First-principles data

## IrLiTe2 (#164), +2.25% shear, axes [11-20] and [1-100]
r²SCAN+SOC results
strain energy per atom: 1.845 meV per atom
shear component of the stress tensor: 1.188 GPa

## Sb2Se2Te (R3m), +2.4% uniaxial strain along [1-100]
DFT-LDA results
strain energy per atom: 3.112 meV per atom
uniaxial stress (tension positive): 1.575 GPa

## calcium monoaluminate (CaAl2O4) (#11), ε = +2.4% along [100], all other strain components zero
rigid-ion Morse (force field) results
strain energy per atom: 6.887 meV per atom
uniaxial stress (tension positive): 8.757 GPa

## MoZnN2 (#194), -1.5% isotropic strain within the (10-10) plane
AM05 results
strain energy per atom: 7.789 meV per atom
⟨σ_∥⟩ (tension positive): -8.559 GPa

## 15R-SiC (R3m), +0.8% uniaxial strain along [11-20]
SevenNet-l3i5 (machine-learned potential) results
strain energy per atom: 0.679 meV per atom
uniaxial stress (tension positive): 2.602 GPa

## SnGeSe4 (#12), -0.75% isotropic strain within the (100) plane
BEEF-vdW results
strain energy per atom: 1.129 meV per atom
⟨σ_∥⟩ (tension positive): -0.863 GPa

## aluminium nitride (AlN) (#136), +1% isotropic strain within the (110) plane
DFT-LDA results
strain energy per atom: 2.918 meV per atom
⟨σ_∥⟩ (tension positive): 4.331 GPa

## SnPbTe2 (#160), ε = +2.4% along [1-100], all other strain components zero
DFT-LDA results
strain energy per atom: 3.491 meV per atom
uniaxial stress (tension positive): 1.417 GPa

## wurtzite ZnTe (P63mc), +3% uniaxial strain along [0001]
DFT-LDA results
strain energy per atom: 6.723 meV per atom
uniaxial stress (tension positive): 2.871 GPa

## beta-gallium monosulfide, ε = +3% along [11-20], all other strain components zero
r²SCAN+D3(BJ) results
strain energy per atom: 7.071 meV per atom
uniaxial stress (tension positive): 3.405 GPa

## gallium(III) nitride (GaN) (#160), -1.6% isotropic strain within the (0001) plane
Tersoff (force field) results
strain energy per atom: 7.868 meV per atom
⟨σ_∥⟩ (tension positive): -7.047 GPa

## AlGaN2 (#160), +2% isotropic strain within the (0001) plane
r2SCAN meta-GGA results
strain energy per atom: 12.66 meV per atom
⟨σ_∥⟩ (tension positive): 9.176 GPa

## CuCo2Nb3 (#164), [11-20] axis strained uniaxially by +1%
MACE-MPA-0 (machine-learned potential) results
strain energy per atom: 0.655 meV per atom
uniaxial stress (tension positive): 1.475 GPa

## Ga3AlN4 (P3m1), -1.2% biaxial strain in the (0001) plane
PET-MAD-S 1.6 (machine-learned potential) results
strain energy per atom: 4.484 meV per atom
⟨σ_∥⟩ (tension positive): -5.471 GPa

## molybdenum dinitride (MoN2) (#187), +2.25% isotropic strain within the (0001) plane
DFT (PBEsol) results
strain energy per atom: 18.40 meV per atom
⟨σ_∥⟩ (tension positive): 13.68 GPa

## SnSi7 (R3), +4.5% biaxial strain in the (0001) plane, other dimensions held
HSE06 hybrid DFT results
strain energy per atom: 44.49 meV per atom
⟨σ_∥⟩ (tension positive): 7.365 GPa

## AcSBr (#129), ε = +2.4% along [001], all other strain components zero
DFT (PBEsol) results
strain energy per atom: 4.689 meV per atom
uniaxial stress (tension positive): 1.997 GPa

## In6P3AsSb2 (P3m1), -1.5% uniaxial strain along [1-100]
SG4 results
strain energy per atom: 1.122 meV per atom
uniaxial stress (tension positive): -0.912 GPa

## Ga9NAs8 (#157), +1.6% isotropic strain within the (10-10) plane
DFT (PBEsol) results
strain energy per atom: 5.123 meV per atom
⟨σ_∥⟩ (tension positive): 2.431 GPa

## Mg3V2O8 (Cmce), +1.5% biaxial strain in the (100) plane
r²SCAN+rVV10 results
strain energy per atom: 3.935 meV per atom
⟨σ_∥⟩ (tension positive): 3.801 GPa

## GaSc3N4 (#47), +1.6% isotropic strain within the (010) plane
r2SCAN meta-GGA results
strain energy per atom: 6.866 meV per atom
⟨σ_∥⟩ (tension positive): 6.226 GPa

## GaPtZrLi (#216), +1.5% isotropic strain within the (001) plane
SCAN+rVV10 results
strain energy per atom: 3.859 meV per atom
⟨σ_∥⟩ (tension positive): 2.769 GPa

## Ga2In3As5 (#160), +3% isotropic strain within the (0001) plane
r2SCAN meta-GGA results
strain energy per atom: 17.96 meV per atom
⟨σ_∥⟩ (tension positive): 3.494 GPa

## Rb3KI4 (Cmmm), -3% biaxial strain in the (001) plane
DFT (PBEsol) results
strain energy per atom: 5.684 meV per atom
⟨σ_∥⟩ (tension positive): -0.680 GPa

## Sn2CN4 (#41), [001] axis strained uniaxially by +1.2%
DFT (PBEsol) results
strain energy per atom: 0.661 meV per atom
uniaxial stress (tension positive): 0.937 GPa

## BiGaO4 (#65), +2.25% shear, axes [100] and [001]
DFT (PBEsol) results
strain energy per atom: 1.080 meV per atom
shear component of the stress tensor: 1.289 GPa

## Co2NbTaSi2 (#115), +0.75% isotropic strain within the (001) plane
r²SCAN+rVV10 results
strain energy per atom: 2.014 meV per atom
⟨σ_∥⟩ (tension positive): 3.008 GPa

## HfCu2BaS4 (#23), [100] axis strained uniaxially by -1.2%
AM05 results
strain energy per atom: 0.718 meV per atom
uniaxial stress (tension positive): -0.834 GPa

## Al5P2As3 (#119), -1% isotropic strain within the (110) plane
GFN1-xTB (tight binding) results
strain energy per atom: 1.216 meV per atom
⟨σ_∥⟩ (tension positive): -0.918 GPa

## h-BN (P63/mmc), +3.6% uniaxial strain along [1-100], other dimensions held
r²SCAN+rVV10 results
strain energy per atom: 30.81 meV per atom
uniaxial stress (tension positive): 30.78 GPa

## WSc5YO12 (#1), +1% isotropic strain within the (001) plane
DFT (PBEsol) results
strain energy per atom: 2.034 meV per atom
⟨σ_∥⟩ (tension positive): 2.801 GPa

## Al5Mn (#189), +0.5% isotropic strain within the (0001) plane
vdW-DF3-opt1 results
strain energy per atom: 0.605 meV per atom
⟨σ_∥⟩ (tension positive): 1.320 GPa